Calculated properties

| Formula | Symmetry | System | Method | Surface energy [J/m2] |
|---|---|---|---|---|
| YCo2B2 | I4/mmm | (116) surface, no spin | r²SCAN | 2.31 |
| Y3InN | Pm-3m | (210) surface | r²SCAN+rVV10 | 1.67 |